Crystal; System; Functional; Remark; Result
hcp Ru(0001) / Mo-terminated A15 Mo3Al(001) junction; stack given from the bottom upwards, 15:4 matched surface cells, coherency strain up to 1.7%, azimuthal misorientation 14° between successive crystals' close-packed rows; LAK + Landauer transport; "the same calculation in r2SCAN missed its lab check on sharp joins of pure metals; an idealized interface; a lower structure may exist"; "RA product 1.72 fΩ m²; average electron reflection coefficient, incident from the bottom Ru 79.6 %; mean backscattering probability for electrons from the upper Mo3Al 38.4 %; G/A (Landauer) 0.3432 ×10¹⁵ S/m²"
Cu-Cu contact between fcc (111) faces with interfacial Si at 7.5 at/nm²; stack order from bottom to top, close-packed directions parallel, twin-related electrodes; r2SCAN + Landauer transport; "this method missed its lab check on sharp joins of pure metals; an idealized interface; a lower structure may exist"; "RA product 0.290 fΩ m²; mean electron reflection probability 24.4 %; G/A (Landauer) 0.8432 ×10¹⁵ S/m²"
(32-52) boundary between twin-related grains of close-packed hexagonal Ru; -; PBEsol + Landauer transport; the same calculation in r2SCAN missed its lab check; "RA product 0.735 fΩ m²; mean electron reflection probability 53.0 %; G/A (Landauer) 0.7200 ×10¹⁵ S/m²"
the Σ7 (321)[-111] symmetric tilt grain boundary in bcc W; -; PBEsol with spin–orbit coupling + Landauer transport; the same calculation in r2SCAN missed its lab check; "RA product 1.28 fΩ m²; mean electron reflection probability 49.9 %; G/A (Landauer) 0.3895 ×10¹⁵ S/m²"